Computed values

Formula & Symmetry & Method & Remark & Effective mass of electrons [m_e] \\
\hline
CaOF & C2/m, #12 & LMBJ & doubtful & 3.11 \\
BiSbNb2O8 & Cm, #8 & optB86b-vdW & - & 1.00 \\
Cd4SSe2Te & Pmm2, #25 & r2SCAN & - & 0.10 \\
Cd4SSeTe2 & Cm & r2SCAN & - & 0.10 \\
Be2PN3 & Cmc21 & vdW-DF3-opt2 & - & 0.58 \\
Cs3AuBr2 & I4/mmm, #139 & r2SCAN & - & 0.51 \\
Cs2TiIBr4Cl & I4mm, #107 & r2SCAN & doubtful & 2.62 \\
CsRb3C4N4 & Fmm2 & N12 & - & 1.23 \\